Simulation summary

PBE+D2 predicts that a strontium atom occupying a potassium lattice site (Sr(K)) (site 2 of 3) in rhombohedral ordered KCl0.8Br0.2 in R-3m, No. 166 (20% Sr doping) (remark: doubtful) has a net spin magnetisation per cell of 0.019 Bohr magnetons and a maximum local spin moment of 0.006 Bohr magnetons.
LDA predicts that neutral antisite gallium on the selenium sublattice (Ga(Se)) in a sheet of GaSe (36-atom simulation cell) has a net spin magnetisation per cell of 0.996 Bohr magnetons and a maximum local spin moment of 0.263 Bohr magnetons.
RPBE gives an aluminum atom occupying a zinc lattice site (Al(Zn)) in tetragonal ZnBeSe2 in I-42d, No. 122 (1 out of 8) (remark: doubtful) a net spin magnetisation per cell of 0.407 Bohr magnetons and a maximum local spin moment of 0.087 Bohr magnetons.
PBE predicts that a neutral Na interstitial in CsNaH2O2 in Pm (48-atom cell) (remark: doubtful) has a net spin magnetisation per cell of 0.167 Bohr magnetons and a maximum local spin moment of 0.003 Bohr magnetons.
PBE gives a neutral indium vacancy defect (Vac(In)) in monoclinic ordered In0.25Ga0.75Se in P21/m, No. 11 (32-atom simulation cell) (remark: doubtful) a net spin magnetisation per cell of 0.373 Bohr magnetons and a maximum local spin moment of 0.145 Bohr magnetons.
PBE predicts that a neutral cadmium vacancy defect (Vac(Cd)) (site 2 of 3) in trigonal Cd3Mg3SeTe5 in P3m1, No. 156 (36-atom simulation cell) (remark: doubtful) has a net spin magnetisation per cell of 0.357 Bohr magnetons and a maximum local spin moment of 0.040 Bohr magnetons.
PBE+D3(BJ) predicts that Fe substituting for W (site 1 of 4) in W4SSe7 in P3m1 (1 in 12) (remark: doubtful) has a net spin magnetisation per cell of 2 Bohr magnetons and a maximum local spin moment of 1.376 Bohr magnetons.
PBEsol predicts that a lead atom occupying a barium lattice site (Pb(Ba)) in cubic MnTiBa2O6 in Fm-3m, No. 225 (1 out of 8) (remark: not the ground state) has a net spin magnetisation per cell of 12 Bohr magnetons and a maximum local spin moment of 2.577 Bohr magnetons.
PBE+U predicts that a neutral O interstitial in rhodochrosite (MnCO3) in R-3c (40-atom cell) has a net spin magnetisation per cell of 0.000 Bohr magnetons and a maximum local spin moment of 4.688 Bohr magnetons.
PBE+D3(BJ) predicts that neutral antisite phosphorus on the sulfur sublattice (P(S)) (site 2 of 3) in monoclinic ZnCdP2S6 in C2, No. 5 (30-atom simulation cell) has a net spin magnetisation per cell of 0.992 Bohr magnetons and a maximum local spin moment of 0.220 Bohr magnetons.
PBE gives a bismuth atom occupying a tellurium lattice site (Bi(Te)) (site 2 of 3) in trigonal HgCd5S3Te3 in P3m1, No. 156 (1 out of 9) (remark: doubtful: the moment doesn't fit the electron count, so bands are partly filled on this k-mesh) a net spin magnetisation per cell of 0.687 Bohr magnetons and a maximum local spin moment of 0.265 Bohr magnetons.
r²SCAN predicts that a neutral Ba vacancy in Ba2CaWO6 in I4/m (40-atom cell) (remark: doubtful) has a net spin magnetisation per cell of 2 Bohr magnetons and a maximum local spin moment of 0.153 Bohr magnetons.
rSCAN gives an indium atom occupying a silicon lattice site (In(Si)) in willemite-II Si3N4 in I-43d, No. 220 (1 out of 12) a net spin magnetisation per cell of 1 Bohr magnetons and a maximum local spin moment of 0.090 Bohr magnetons.
PBEsol gives a neutral germanium vacancy defect (Vac(Ge)) (site 2 of 2) in trigonal PbGeC2 in P3m1, No. 156 (32-atom simulation cell) (remark: doubtful: the moment doesn't fit the electron count, so bands are partly filled on this k-mesh) a net spin magnetisation per cell of 0.574 Bohr magnetons and a maximum local spin moment of 0.061 Bohr magnetons.
HSE06@PBE predicts that a gallium atom occupying a carbon lattice site (Ga(C)) in trigonal PdCs2C2 in P-3m1, No. 164 (1 out of 12) has a net spin magnetisation per cell of 1 Bohr magnetons and a maximum local spin moment of 0.218 Bohr magnetons.
optB88-vdW predicts that a neutral bromine vacancy defect (Vac(Br)) (site 2 of 6) in trigonal PbBr2 in P3m1, No. 156 (36-atom simulation cell) has a net spin magnetisation per cell of 0.985 Bohr magnetons and a maximum local spin moment of 0.154 Bohr magnetons.